The F_i–Ga_Zr pair in monoclinic zirconia (in its lowest form at each charge) was studied in r2SCAN meta-GGA (remark: not checked against measurements), where its lowest principal value of the elastic dipole (positive if it expands the crystal) (charge -2, Fermi level at the valence band top) equals -7.2 eV, its middle principal value of the elastic dipole (positive if it expands the crystal) (charge -2, Fermi level at the valence band top) equals -3.4 eV and its highest principal value of the elastic dipole (positive if it expands the crystal) (charge -2, Fermi level at the valence band top) equals 7.1 eV.
The etch step H2O2(g) → H2O (near the surface, with no covalent bond to it) + O (on the site's neighbour Si and a further Si), with the surface's Si-Si and P-Si parted (the first reaction of H2O2 near the Si-Si back bond of (*Si)2(*SiH)SiH; doped with P; P in place of a subsurface Si, two bonds from the site) on (2×1)-reconstructed Si(100) surface with each dimer atom capped by a single H (1.18 nm² cell) was studied in RPBE//r2SCAN+rVV10 (remark: not checked against measurements; a state is metallic, and so sensitive to the k-mesh; for very heavy doping, and the dopant's effect is uncertain by about 0.1 eV), where its reaction energy (from the separated reactants to the product) equals -3.40 eV.